First-principles data

r²SCAN gives orthorhombic Ru7IrO16 (ruthenium iridium oxide) [No. 71] a Ru-projected spin moment magnitude from a calculation with spin-orbit coupling of 0.69 μB, an Ir-projected spin moment magnitude from a calculation with spin-orbit coupling of 0.19 μB and a net spin magnetisation including spin-orbit coupling of 0.69 μB per formula unit. r²SCAN gives rhombohedral Ca-Ni-Pd-Pt compound Ca3Ni6PdPt2 [No. 166] a Ni-projected spin moment magnitude from a calculation with spin-orbit coupling of 0.54 μB, a Pt-projected spin moment magnitude from a calculation with spin-orbit coupling of 0.16 μB and a net spin magnetisation including spin-orbit coupling of 3.01 μB per formula unit.